Computed values

Crystal; Symmetry; System; Theory; Result
HfTiO4; C2/m; (100) surface, 5.0 Å film; DFT (PBEsol); "average nearest-neighbor distance 1.959 Å; extent of the slab's atomic coordinates along the surface normal 3.832 Å; minimum distance between any two atoms 1.889 Å"
Na3 Sn1; -; (100)-cut slab, roughly 10 Å in thickness, outermost Na sites occupied by Zr; DFT (PBEsol); "average nearest-neighbor distance 3.120 Å; out-of-plane distance between the outermost atoms 10.37 Å; minimum distance d_min from a substitution site to any atom in the rest of the slab 2.925 Å"
La1 O8 Si2 Ta1; #119; (100) surface, 3.4 Å slab; DFT (PBEsol); "average nearest-neighbor distance 1.735 Å; extent of the slab's atomic coordinates along the surface normal 2.607 Å; minimum distance between any two atoms 1.617 Å"
BaMnCoAs2; I-4m2; (100) surface, 4.0 Å film; DFT (PBE); "average nearest-neighbor distance 2.527 Å; extent of the slab's atomic coordinates along the surface normal 4.595 Å; minimum distance between any two atoms 2.274 Å"